Computed values

compound, case, theory, remark, "direct non-radiative multiphonon capture cross-section for holes at 150 K, defect initially in charge state -1 [cm²]", "direct non-radiative multiphonon capture cross-section for holes at 450 K, defect initially in charge state -1 [cm²]", direct multiphonon rate coefficient for hole capture at T = 300 K into the defect with initial charge q = -1 [cm³/s], "thermal activation energy of σp near 300 K, hole capture by the defect in charge state -1 [eV]"
β-Si3N4, "carbon–carbon defect pair (C_Si–C_Si), total magnetization (μB): 0 for q = 0, 1 for q = -1, metastable minimum for q = 0", HSE06 + one-dimensional multiphonon theory, "one charge is never the lowest (negative U); the pair isn't bound at some charges; other routes probably dominate; such values missed their lab check badly, and real capture can be far faster", 2.5e-20, 3.2e-20, 2.3e-13, 0.01